Relaxed structures from a DFT study of these cases:
- Ti on Si's site with added H near the interface of HfO2/SiO2 on Si0.75Ge0.25(001) strained to Si
- Ti on Si's site near the interface of HfO2/SiO2 on Si0.75Ge0.25(001) strained to Si

They can include metastable forms and reference structures, such as a clean host or a free molecule. Learned potentials proposed many of the starting structures, and made any amorphous part.

A periodic cell (Ge22H5Hf33O130Si99Ti, charge -3), relaxed in r2SCAN:
290
Lattice="10.8885 0 0 0 10.8885 0 1.0626 -0.3853 38.1647" pbc="T T T"
O 2.844 2.776 0.061
O 8.317 8.137 0.11
Si 4.048 3.877 0.219
Si 9.477 9.279 0.198
Si 1.6 1.757 0.333
Si 2.003 7.073 0.295
Si 4.08 9.398 0.288
Si 7.206 6.99 0.407
Si 7.502 1.805 0.485
Si 9.143 3.57 0.494
Ge 2.834 0.066 1.545
Si 0.25 8.148 1.495
Si 8.517 0.061 1.63
Si 5.682 2.783 1.591
Si 3.069 5.519 1.636
Ge 5.596 8.191 1.64
Ge 8.306 5.397 1.733
Ge 0.075 2.761 1.771
Si 4.31 1.391 2.932
Ge 1.566 4.22 3.002
Si 9.818 6.797 2.958
Si 1.525 9.527 2.969
Ge 7.033 9.624 2.976
Si 6.914 4.089 3.123
Si 4.337 6.811 3.111
Si 9.769 1.296 3.173
Ge 8.414 8.161 4.349
Si 5.627 0.061 4.367
Ge 2.946 2.743 4.355
Si 8.341 2.713 4.412
Si 0.206 5.516 4.434
Si 2.913 8.203 4.366
Si 0.268 -0.038 4.465
Si 5.655 5.472 4.502
Si 1.602 1.372 5.797
Si 6.99 1.371 5.764
Si 4.269 4.111 5.793
Si 9.726 4.098 5.766
Si 7.046 6.821 5.811
Si 1.571 6.859 5.761
Si 9.757 9.522 5.78
Si 4.291 9.567 5.751
Si 0.212 2.737 7.127
Si 5.663 8.198 7.122
Ge 8.376 0.001 7.15
Si 2.976 0.051 7.167
Ge 5.624 2.722 7.154
Ge 2.91 5.488 7.171
Si 8.412 5.475 7.17
Ge 11.08 8.153 7.187
Si 9.787 1.367 8.521
Si 1.512 4.108 8.528
Ge 7.013 4.126 8.55
Si 4.326 6.863 8.523
Si 7.02 9.494 8.537
Si 4.302 1.369 8.591
Si 9.728 6.796 8.609
Ge 1.587 9.575 8.558
Si 5.718 -0.017 9.89
Si 11.068 0.004 9.943
Ge 8.393 2.681 9.928
Si 2.924 2.81 9.861
Si 5.628 5.512 9.904
Si 11.094 5.45 9.969
Ge 2.97 8.181 9.984
Si 8.373 8.177 9.964
H 5.638 2.698 10.955
Si 1.597 1.4 11.164
Si 7.028 1.288 11.324
Si 9.706 4.096 11.304
Si 4.274 4.168 11.257
Si 6.992 6.811 11.305
Si 4.4 9.572 11.309
Si 1.546 6.825 11.361
Si 9.72 9.533 11.384
Ge 3.034 0.145 12.573
Ge 11.076 2.65 12.566
Ti 5.647 2.737 12.696
Ge 8.326 5.441 12.73
Si 2.982 5.544 12.666
Si 11.103 8.189 12.722
Si 8.348 -0.031 12.778
Ge 5.693 8.177 12.769
Ge 1.623 4.052 13.88
Si 1.679 9.61 13.903
Si 9.762 1.306 14.071
Si 9.752 6.817 14.102
Si 4.245 6.864 14.187
Si 4.341 1.279 14.287
Si 7.026 4.114 14.316
Ge 7.058 9.525 14.351
Si 10.99 5.195 15.243
Si 0.534 0.175 15.329
Si 2.625 2.46 15.282
Si 8.787 2.99 15.372
Si 3.256 8.697 15.376
Si 5.881 5.791 15.504
Si 5.058 10.302 15.493
Si 8.268 7.85 15.641
O 1.461 1.433 15.822
O 9.957 4.053 15.878
O 7.005 6.88 15.992
H 0.875 5.846 16.327
O 3.046 3.307 16.611
O 8.257 2.178 16.703
O 11.202 10.215 16.733
O 5.119 5.43 16.913
O 2.464 8.591 16.854
H 5.329 10.641 16.922
O 8.954 8.082 17.129
Si 1.291 9.342 17.709
O 6.497 3.542 18.036
Si 7.879 2.704 18.179
Si 2.609 3.357 18.159
O 10.065 5.892 18.161
O 1.087 3.952 18.302
Si 5.331 4.636 18.29
Si 9.81 7.481 18.371
O 11.235 8.243 18.441
O 9.229 3.463 18.716
O 2.718 1.878 18.777
O 3.851 4.194 18.823
Si 10.516 4.479 18.837
O 1.995 10.246 18.859
O 7.432 1.49 19.129
O 5.972 5.538 19.477
Si 2.112 0.731 19.728
O 8.998 7.68 19.794
O 0.608 1.252 20.084
O 6.693 10.019 20.106
Si 7.565 0.49 20.378
O 10.728 4.753 20.408
O 9.17 0.214 20.497
Si 6.395 5.149 20.993
O 2.957 0.554 21.081
Si 10.386 0.995 21.2
O 7.836 4.499 21.281
Si 9.211 7.944 21.383
Hf 6.013 8.76 21.451
O 5.29 4.119 21.617
O 6.385 6.625 21.69
O 10.398 8.897 21.704
O 7.167 1.122 21.797
O 3.271 5.711 21.87
O 10.013 2.38 22.034
Hf 9.736 4.426 22.016
O 4.152 8.191 22.04
O 7.873 8.536 22.203
O 2.843 3.116 22.333
O 9.335 6.549 22.262
O 1.555 7.65 22.313
Si 3.901 4.314 22.39
O 10.953 0.22 22.507
Si 3.02 7.149 22.541
O 5.455 10.203 22.717
Hf 3.166 1.058 23.028
O 11.293 4.763 23.331
Hf 0.695 9.202 23.27
O 2.571 9.918 23.439
Hf 7.586 6.611 23.501
O 5.028 1.94 23.633
Hf 6.632 0.797 23.68
O 1.501 1.776 23.872
O 6.46 4.993 24
Hf 10.398 1.503 24.119
O 3.877 4.524 24.058
O 8.848 4.849 24.131
O 8.394 1.99 24.155
O 3.346 7.173 24.214
O 5.878 7.592 24.2
Hf 4.429 9.176 24.259
Hf 1.862 3.733 24.383
O 11.454 7.802 24.807
Hf 10.442 5.995 24.894
O 8.723 7.448 24.949
O 10.607 10.567 24.906
O 3.693 0.351 25.138
O 6.17 10.122 25.063
Hf 7.472 3.58 25.174
Hf 5.032 5.922 25.157
O 10.955 3.044 25.445
O 1.375 5.468 25.648
O 6.561 1.656 25.694
Hf 4.47 2.252 25.707
O 5.58 4.035 26.145
O 2.643 3.005 26.171
Hf 2.139 7.316 26.17
O 3.688 8.781 26.17
O 6.675 6.3 26.494
O 3.751 6.036 26.687
O 8.546 9.785 26.684
O 9.78 6 26.774
Hf 6.729 -0.215 26.907
Hf 8.269 7.612 26.928
Hf 10.476 10.395 26.947
O 1.404 0.762 27.017
O 1.247 9.112 27.019
Hf 3.014 10.516 27.008
O 7.975 3.764 27.065
O 9.878 1.431 27.214
Hf 0.896 2.706 27.333
O 4.677 0.888 27.472
O 6.463 8.819 27.72
Hf 6.473 4.925 28.041
O 1.915 6.907 28.236
O 9.952 7.974 28.159
O 7.225 1.138 28.364
O 10.34 3.912 28.38
Hf 8.829 2.494 28.52
O 2.157 3.837 28.526
O 4.838 3.733 28.67
Hf 3.36 5.475 28.66
O 8.002 6.179 28.704
Hf 9.929 5.864 28.881
O 5.201 6.411 29.017
O 2.745 9.726 28.99
O 10.591 10.334 29.048
Hf 0.822 8.521 29.116
Hf 5.529 1.893 29.296
O 0.897 1.869 29.522
O 7.251 3.479 29.548
Hf 5.735 8.343 29.533
O 5.36 10.488 29.81
O 3.679 1.508 30.037
O 11.027 6.957 30.268
O 9.241 1.886 30.43
Hf 2.329 2.984 30.36
O 7.354 8.22 30.518
O 2.89 5.141 30.564
Hf 10.867 0.498 30.733
Hf 3.552 10.36 30.65
O 9.495 4.664 30.91
O 4.361 8.473 31.043
O 0.931 9.368 31.04
O 5.812 2.502 31.376
Hf 7.882 3.24 31.521
O 1.919 0.861 31.766
O 1.023 3.697 31.813
Si 10.538 4.505 32.119
Si 7.682 8.416 32.083
O 3.47 3.382 32.235
O 7.043 4.93 32.223
Hf 11.14 7.875 32.275
O 9.848 0.092 32.43
O 2.357 7.217 32.424
O 9.145 7.864 32.356
O 7.424 9.961 32.464
Hf 2.476 5.187 32.611
Si 4.808 2.602 32.657
O 7.775 1.715 32.782
O 11.198 5.82 32.778
O 6.478 7.596 32.905
O 3.189 9.84 32.865
O 4.239 1.123 33.048
Si 8.375 0.254 33.068
Si 2.728 0.478 33.144
O 4.702 5.95 33.098
Hf 4.026 7.956 33.099
O 9.74 3.584 33.229
Si 6.35 5.943 33.237
O 5.421 3.32 33.992
O 11.173 8.723 34.078
O 1.905 0.782 34.465
O 2.421 5.192 34.578
O 7.167 5.841 34.649
O 8.235 0.066 34.692
Si 9.959 3.433 34.883
O 3.395 7.612 34.968
O 11.488 2.884 35.217
O 8.768 2.502 35.42
O 9.615 4.911 35.428
O 9.24 7.467 35.386
O 3.467 2.548 35.474
Si 5.094 2.802 35.521
Si 10.739 8.138 35.509
Si 1.939 1.961 35.588
Si 8.467 6.061 35.614
Si 2.423 6.447 35.594
Si 7.783 1.235 35.711
O 6.171 1.567 35.659
O 11.8 6.972 35.867
O 5.431 3.799 36.768
O 10.802 9.21 36.758
O 1.852 1.267 37.046
O 2.833 5.876 37.062
O 7.849 5.992 37.112
O 8.108 0.755 37.207
H 5.796 9.582 37.243
H 10.704 3.618 37.339
O 4.032 7.914 37.962

A periodic cell (Ge22H5Hf33O130Si99Ti, charge -2, net moment 1 μB), relaxed in r2SCAN:
290
Lattice="10.8885 0 0 0 10.8885 0 1.0626 -0.3853 38.1647" pbc="T T T"
O 2.843 2.772 0.053
O 8.315 8.136 0.104
Si 4.047 3.872 0.217
Si 9.476 9.276 0.199
Si 1.599 1.754 0.328
Si 2.001 7.067 0.296
Si 4.075 9.393 0.281
Si 7.207 6.986 0.404
Si 7.504 1.805 0.485
Si 9.146 3.574 0.485
Ge 2.833 0.063 1.54
Si 0.246 8.146 1.496
Si 8.515 0.055 1.632
Si 5.678 2.781 1.593
Si 3.07 5.512 1.636
Ge 5.593 8.188 1.633
Ge 8.308 5.395 1.731
Ge 0.073 2.761 1.765
Si 4.304 1.388 2.931
Ge 1.563 4.217 3
Si 9.813 6.797 2.96
Si 1.522 9.528 2.967
Ge 7.027 9.62 2.974
Si 6.913 4.09 3.122
Si 4.336 6.81 3.108
Si 9.768 1.296 3.171
Si 5.622 0.058 4.368
Ge 2.943 2.743 4.356
Si 8.341 2.715 4.417
Si 0.205 5.516 4.435
Si 2.913 8.205 4.367
Ge 8.41 8.164 4.351
Si 0.263 -0.04 4.467
Si 5.651 5.467 4.504
Si 1.598 1.373 5.796
Si 6.986 1.372 5.764
Si 4.263 4.112 5.795
Si 9.724 4.101 5.766
Si 7.043 6.821 5.809
Si 1.569 6.861 5.761
Si 9.751 9.523 5.781
Si 4.287 9.567 5.752
Si 0.207 2.739 7.128
Si 5.659 8.2 7.123
Ge 8.372 0.004 7.152
Si 2.972 0.051 7.167
Ge 5.62 2.723 7.156
Ge 2.906 5.491 7.174
Si 8.409 5.475 7.171
Ge 11.077 8.154 7.188
Si 9.78 1.373 8.524
Si 1.506 4.111 8.529
Si 4.32 6.867 8.527
Si 7.016 9.496 8.536
Si 4.297 1.372 8.592
Ge 7.007 4.128 8.551
Si 9.723 6.8 8.61
Ge 1.581 9.578 8.559
Si 5.713 -0.016 9.887
Si 11.063 0.009 9.944
Ge 8.388 2.687 9.93
Si 2.918 2.815 9.86
Si 5.623 5.515 9.905
Si 11.089 5.454 9.969
Ge 2.964 8.187 9.986
Si 8.369 8.181 9.964
H 5.627 2.696 10.95
Si 1.592 1.406 11.164
Si 7.02 1.291 11.319
Si 9.7 4.104 11.303
Si 4.267 4.171 11.254
Si 6.987 6.817 11.304
Si 4.395 9.579 11.307
Si 1.538 6.83 11.361
Si 9.713 9.539 11.384
Ge 3.034 0.156 12.571
Ge 11.068 2.657 12.564
Ti 5.641 2.74 12.694
Si 2.975 5.547 12.662
Ge 8.323 5.452 12.731
Si 11.097 8.196 12.721
Si 8.34 -0.023 12.777
Ge 5.687 8.183 12.766
Ge 1.614 4.06 13.878
Si 1.675 9.621 13.895
Si 9.752 1.317 14.069
Si 9.747 6.829 14.107
Si 4.238 6.868 14.181
Si 4.337 1.288 14.292
Si 7.023 4.122 14.31
Ge 7.048 9.534 14.349
Si 10.984 5.205 15.244
Si 0.527 0.186 15.318
Si 2.615 2.466 15.278
Si 8.781 3.005 15.371
Si 3.249 8.7 15.366
Si 5.878 5.799 15.495
Si 5.047 10.306 15.493
Si 8.256 7.863 15.64
O 1.453 1.44 15.828
O 9.952 4.064 15.888
O 6.999 6.887 15.996
H 0.869 5.853 16.33
O 3.035 3.321 16.607
O 8.246 2.199 16.706
O 11.185 10.217 16.717
O 2.448 8.585 16.843
O 5.115 5.429 16.903
H 5.319 10.638 16.925
O 8.933 8.105 17.137
Si 1.276 9.343 17.685
O 6.487 3.551 18.069
Si 7.875 2.722 18.181
Si 2.598 3.381 18.15
O 10.043 5.916 18.171
O 1.078 3.976 18.303
Si 5.319 4.651 18.285
Si 9.794 7.506 18.372
O 11.222 8.262 18.445
O 9.223 3.482 18.726
O 2.702 1.903 18.78
O 3.84 4.212 18.823
Si 10.506 4.502 18.829
O 1.985 10.258 18.831
O 7.454 1.502 19.137
O 5.952 5.568 19.471
Si 2.08 0.74 19.688
O 8.994 7.717 19.807
O 0.573 1.252 20.054
O 6.671 10.057 20.137
Si 7.539 0.531 20.407
O 10.72 4.772 20.407
O 9.134 0.234 20.593
Si 6.376 5.17 20.979
O 2.926 0.552 21.053
Si 10.392 1.014 21.21
O 7.818 4.517 21.273
Si 9.187 7.97 21.396
Hf 5.993 8.78 21.456
O 5.274 4.136 21.609
O 6.367 6.64 21.691
O 7.091 1.188 21.806
O 3.242 5.734 21.844
O 10.353 8.936 21.762
Hf 9.71 4.448 21.994
O 4.14 8.209 22.047
O 10.03 2.4 22.053
O 7.843 8.55 22.218
O 2.837 3.124 22.336
O 9.316 6.566 22.264
O 1.54 7.677 22.316
Si 3.88 4.34 22.366
O 11.032 0.263 22.501
Si 3.004 7.167 22.537
O 5.411 10.24 22.727
Hf 3.146 1.022 22.965
O 11.278 4.794 23.319
Hf 0.686 9.22 23.287
O 2.576 9.935 23.447
Hf 7.566 6.617 23.5
Hf 6.591 0.824 23.689
O 4.931 1.943 23.714
O 1.57 1.795 23.904
O 3.836 4.566 24.028
O 6.451 4.989 23.992
Hf 10.422 1.524 24.114
O 8.842 4.853 24.127
O 8.402 1.975 24.163
O 3.333 7.186 24.212
O 5.867 7.595 24.214
Hf 1.835 3.803 24.345
Hf 4.43 9.18 24.282
O 11.448 7.817 24.822
Hf 10.417 6.02 24.892
O 10.621 10.586 24.897
O 8.714 7.446 24.951
O 6.199 10.128 25.057
O 3.704 0.327 25.193
Hf 7.481 3.587 25.173
Hf 5.024 5.911 25.154
O 10.977 3.057 25.423
O 1.364 5.47 25.632
O 6.569 1.658 25.702
Hf 4.509 2.192 25.835
O 2.682 3.009 26.09
O 5.573 4.008 26.119
Hf 2.139 7.309 26.174
O 3.699 8.757 26.188
O 6.682 6.271 26.488
O 3.742 6.016 26.677
O 8.576 9.77 26.686
O 9.778 5.991 26.77
Hf 6.768 -0.247 26.918
Hf 8.277 7.591 26.94
Hf 10.497 10.406 26.947
O 1.434 0.765 27.016
O 1.26 9.11 27.027
Hf 3.015 10.475 27.045
O 7.983 3.751 27.064
O 9.907 1.441 27.197
Hf 0.921 2.704 27.316
O 4.701 0.877 27.502
O 6.487 8.797 27.72
Hf 6.49 4.908 28.047
O 1.922 6.895 28.234
O 9.957 7.947 28.174
O 7.256 1.125 28.354
O 10.37 3.906 28.363
Hf 8.857 2.487 28.527
O 2.208 3.795 28.491
O 4.867 3.704 28.657
Hf 3.369 5.462 28.658
O 8.008 6.164 28.707
Hf 9.939 5.85 28.897
O 5.209 6.393 29.01
O 2.75 9.711 29.02
O 10.601 10.328 29.037
Hf 0.82 8.506 29.13
Hf 5.571 1.878 29.328
O 0.907 1.86 29.512
Hf 5.751 8.323 29.542
O 7.276 3.462 29.553
O 5.392 10.474 29.812
O 3.707 1.497 30.038
O 11.044 6.934 30.272
O 9.259 1.875 30.43
Hf 2.343 2.963 30.354
O 2.881 5.115 30.547
O 7.368 8.196 30.524
Hf 10.882 0.484 30.738
Hf 3.587 10.353 30.666
O 9.517 4.655 30.894
O 4.383 8.461 31.045
O 0.906 9.354 31.045
O 5.832 2.495 31.383
Hf 7.905 3.232 31.538
O 1.934 0.846 31.755
O 1.036 3.675 31.81
Si 10.555 4.49 32.109
Si 7.694 8.397 32.091
O 3.485 3.37 32.225
O 7.056 4.923 32.219
Hf 11.147 7.858 32.291
O 9.862 0.087 32.432
O 2.371 7.202 32.417
O 9.153 7.837 32.362
O 7.443 9.945 32.462
Hf 2.49 5.172 32.614
Si 4.819 2.591 32.66
O 7.784 1.698 32.779
O 11.214 5.801 32.775
O 6.483 7.583 32.909
O 3.198 9.827 32.856
O 4.249 1.107 33.033
Si 8.387 0.24 33.072
Si 2.736 0.466 33.141
O 4.709 5.934 33.092
Hf 4.035 7.941 33.109
O 9.737 3.574 33.21
Si 6.358 5.928 33.238
O 5.429 3.31 33.992
O 11.18 8.715 34.081
O 1.91 0.772 34.458
O 2.426 5.182 34.576
O 7.172 5.827 34.649
O 8.241 0.054 34.694
Si 9.962 3.424 34.871
O 3.399 7.597 34.967
O 11.492 2.874 35.198
O 8.769 2.495 35.404
O 9.622 4.904 35.409
O 9.244 7.459 35.382
O 3.472 2.538 35.462
Si 5.099 2.793 35.523
Si 10.742 8.13 35.514
Si 1.942 1.954 35.58
Si 8.473 6.051 35.611
Si 2.424 6.434 35.598
Si 7.787 1.227 35.709
O 6.175 1.556 35.655
O 11.802 6.961 35.865
O 5.435 3.792 36.765
O 10.807 9.205 36.758
O 1.851 1.265 37.039
O 2.834 5.864 37.063
O 7.859 5.978 37.109
O 8.117 0.758 37.206
H 5.789 9.577 37.234
H 10.701 3.619 37.326
O 4.027 7.908 37.958

A periodic cell (Ge22H5Hf33O130Si99Ti, net moment 1 μB), relaxed in r2SCAN:
290
Lattice="10.8885 0 0 0 10.8885 0 1.0626 -0.3853 38.1647" pbc="T T T"
O 2.849 2.765 0.071
O 8.318 8.134 0.122
Si 4.054 3.864 0.213
Si 9.482 9.271 0.193
Si 1.601 1.749 0.321
Si 2.007 7.059 0.284
Si 4.08 9.388 0.267
Si 7.212 6.979 0.397
Si 7.514 1.802 0.472
Si 9.155 3.572 0.473
Ge 2.839 0.056 1.529
Si 0.253 8.14 1.485
Si 8.523 0.053 1.624
Si 5.688 2.773 1.585
Si 3.078 5.507 1.627
Ge 5.596 8.181 1.621
Ge 8.314 5.387 1.723
Ge 0.076 2.756 1.757
Si 4.311 1.377 2.918
Si 9.821 6.79 2.947
Ge 1.568 4.213 2.986
Si 1.529 9.52 2.953
Ge 7.029 9.616 2.956
Si 6.923 4.081 3.113
Si 4.343 6.804 3.098
Si 9.774 1.292 3.162
Ge 2.953 2.739 4.335
Ge 8.415 8.162 4.329
Si 5.625 0.044 4.359
Si 8.353 2.712 4.412
Si 0.214 5.512 4.423
Si 2.916 8.197 4.355
Si 5.657 5.458 4.489
Si 0.269 10.841 4.45
Si 6.991 1.364 5.745
Si 4.289 9.551 5.743
Si 1.608 1.368 5.768
Si 4.266 4.107 5.778
Si 9.74 4.1 5.758
Si 7.051 6.815 5.782
Si 1.576 6.855 5.753
Si 9.758 9.516 5.76
Si 2.963 0.039 7.144
Ge 8.378 -0.002 7.127
Si 0.239 2.743 7.112
Ge 5.623 2.715 7.131
Si 5.656 8.166 7.106
Ge 2.914 5.485 7.164
Si 8.422 5.485 7.151
Ge 11.079 8.15 7.172
Si 9.811 1.36 8.481
Si 1.541 4.102 8.538
Ge 7.006 4.137 8.511
Si 4.328 6.835 8.537
Si 7.033 9.46 8.489
Ge 1.58 9.568 8.548
Si 4.29 1.365 8.556
Si 9.734 6.799 8.602
Si 5.675 -0.082 9.808
Ge 8.456 2.74 9.85
Si 11.066 0.012 9.935
Si 2.954 2.801 9.882
Si 5.635 5.477 9.93
Si 11.104 5.454 9.958
Ge 2.967 8.18 9.972
Si 8.366 8.176 9.955
Si 7.083 1.247 11.104
H 5.899 2.371 11.091
Si 1.591 1.409 11.162
Si 4.308 4.126 11.324
Si 9.712 4.121 11.305
Si 6.985 6.82 11.302
Si 4.387 9.57 11.305
Si 1.535 6.841 11.353
Si 9.665 9.585 11.367
Ge 3.027 0.154 12.563
Ge 11.067 2.665 12.561
Si 2.977 5.536 12.678
Ge 8.331 5.473 12.73
Si 11.07 8.226 12.718
Si 8.265 0.048 12.822
Ti 5.741 2.641 12.835
Ge 5.678 8.181 12.764
Ge 1.591 4.077 13.888
Si 1.664 9.632 13.896
Si 9.741 1.357 14.077
Si 9.741 6.851 14.121
Si 4.224 6.878 14.186
Si 4.282 1.27 14.338
Si 7.037 4.172 14.344
Ge 7.003 9.543 14.362
Si 0.507 0.188 15.318
Si 2.576 2.495 15.302
Si 10.981 5.235 15.267
Si 8.783 3.025 15.406
Si 3.216 8.695 15.379
Si 5.851 5.832 15.518
Si 5.014 10.294 15.533
Si 8.251 7.886 15.656
O 1.414 1.459 15.817
O 9.946 4.094 15.896
O 6.974 6.928 15.979
H 0.877 5.882 16.342
O 3.009 3.343 16.617
O 8.24 2.21 16.719
O 11.162 10.214 16.702
O 2.411 8.575 16.838
O 5.096 5.456 16.915
H 5.298 10.632 16.957
O 8.916 8.124 17.144
Si 1.251 9.351 17.692
O 6.472 3.57 18.036
Si 7.858 2.742 18.198
Si 2.577 3.405 18.17
O 10.023 5.936 18.167
O 1.059 4.005 18.299
Si 5.31 4.667 18.299
Si 9.77 7.522 18.392
O 11.197 8.28 18.452
O 9.207 3.507 18.721
O 2.678 1.923 18.78
O 3.828 4.23 18.827
Si 10.489 4.527 18.844
O 1.976 10.281 18.803
O 7.426 1.53 19.153
O 5.957 5.577 19.472
Si 2.058 0.753 19.685
O 8.967 7.739 19.814
O 11.437 1.252 20.045
O 6.647 10.081 20.15
Si 7.513 0.556 20.425
O 10.71 4.798 20.413
O 9.107 0.258 20.606
O 2.909 0.552 21.041
Si 6.377 5.188 20.988
Si 10.376 1.027 21.217
O 7.816 4.528 21.268
Si 9.174 7.992 21.407
Hf 5.984 8.802 21.476
O 5.27 4.153 21.605
O 6.37 6.662 21.689
O 7.059 1.214 21.82
O 3.235 5.751 21.828
O 10.349 8.952 21.756
Hf 9.702 4.463 22.007
O 10.027 2.417 22.056
O 4.136 8.224 22.051
O 7.836 8.578 22.233
O 2.838 3.131 22.326
O 9.303 6.584 22.264
O 1.536 7.693 22.313
Si 3.871 4.358 22.355
O 11.029 0.276 22.5
Si 2.998 7.178 22.535
O 5.373 10.275 22.742
Hf 3.136 1.023 22.949
O 11.28 4.81 23.318
Hf 0.679 9.228 23.29
Hf 7.565 6.635 23.51
O 2.57 9.947 23.456
Hf 6.565 0.842 23.704
O 4.888 1.95 23.75
O 1.579 1.804 23.898
O 3.823 4.592 24.013
O 6.456 5 23.984
Hf 10.423 1.531 24.12
O 8.846 4.86 24.123
O 8.398 1.977 24.168
O 3.329 7.198 24.21
O 5.862 7.608 24.217
Hf 1.832 3.818 24.34
Hf 4.423 9.185 24.292
O 11.45 7.821 24.825
Hf 10.417 6.027 24.901
O 10.62 10.593 24.896
O 8.718 7.45 24.96
Hf 5.023 5.912 25.148
O 6.207 10.137 25.056
O 3.704 0.325 25.221
Hf 7.49 3.599 25.175
O 10.987 3.062 25.421
O 1.365 5.47 25.636
O 6.569 1.661 25.71
Hf 4.529 2.188 25.884
O 2.704 3 26.063
O 5.573 4 26.092
Hf 2.143 7.307 26.173
O 3.702 8.761 26.195
O 6.689 6.257 26.485
O 3.746 6.012 26.671
O 8.588 9.76 26.689
O 9.776 5.984 26.775
Hf 6.802 -0.258 26.921
O 1.442 0.763 27.009
Hf 8.283 7.576 26.951
O 1.266 9.107 27.031
Hf 10.508 10.409 26.95
O 7.984 3.744 27.067
Hf 3.006 10.462 27.067
O 9.912 1.441 27.193
Hf 0.926 2.702 27.319
O 4.681 0.874 27.513
O 6.482 8.798 27.716
Hf 6.497 4.901 28.053
O 1.932 6.892 28.234
O 9.958 7.933 28.186
O 7.255 1.119 28.353
O 10.377 3.9 28.362
Hf 8.864 2.482 28.537
O 2.228 3.778 28.48
O 4.892 3.651 28.612
Hf 3.364 5.459 28.653
O 8.008 6.158 28.712
Hf 9.941 5.84 28.913
O 5.211 6.372 29.008
O 2.756 9.707 29.027
O 10.607 10.321 29.034
Hf 0.82 8.498 29.137
Hf 5.587 1.867 29.361
O 0.913 1.852 29.505
Hf 5.754 8.31 29.547
O 7.286 3.455 29.562
O 5.399 10.465 29.815
O 3.718 1.49 30.054
O 11.057 6.921 30.274
O 9.266 1.868 30.432
Hf 2.346 2.952 30.357
O 2.895 5.096 30.54
O 7.371 8.185 30.523
Hf 10.888 0.476 30.742
Hf 3.597 10.345 30.677
O 9.524 4.653 30.891
O 4.389 8.451 31.044
O 0.905 9.346 31.045
O 5.839 2.489 31.393
Hf 7.916 3.227 31.551
O 1.936 0.84 31.757
O 1.041 3.671 31.806
Si 10.562 4.487 32.108
Si 7.697 8.387 32.092
O 3.487 3.361 32.229
O 7.06 4.914 32.223
Hf 11.15 7.851 32.296
O 9.867 0.077 32.432
O 2.378 7.194 32.415
O 9.158 7.827 32.362
O 7.447 9.936 32.46
Hf 2.498 5.166 32.614
Si 4.82 2.583 32.667
O 7.79 1.689 32.784
O 11.219 5.795 32.779
O 6.484 7.574 32.908
O 3.201 9.819 32.855
O 4.252 1.098 33.038
Si 8.392 0.228 33.072
Si 2.738 0.458 33.144
O 4.71 5.924 33.094
Hf 4.04 7.932 33.113
O 9.739 3.568 33.205
Si 6.36 5.921 33.239
O 5.433 3.304 33.997
O 11.189 8.706 34.085
O 1.914 0.763 34.462
O 2.424 5.17 34.576
O 8.246 0.042 34.695
O 7.173 5.821 34.652
Si 9.965 3.416 34.866
O 3.402 7.586 34.97
O 11.494 2.868 35.2
O 8.774 2.486 35.406
O 9.626 4.895 35.408
O 9.248 7.452 35.39
O 3.476 2.53 35.473
Si 5.103 2.783 35.523
Si 10.748 8.121 35.514
Si 1.944 1.949 35.577
Si 8.478 6.043 35.606
Si 2.425 6.423 35.594
Si 7.792 1.218 35.703
O 6.18 1.548 35.662
O 11.807 6.955 35.879
O 5.441 3.783 36.77
O 10.809 9.2 36.76
O 1.851 1.262 37.042
O 2.84 5.85 37.062
O 7.868 5.968 37.109
O 8.122 0.75 37.204
H 5.798 9.574 37.225
H 10.722 3.628 37.324
O 4.029 7.904 37.956
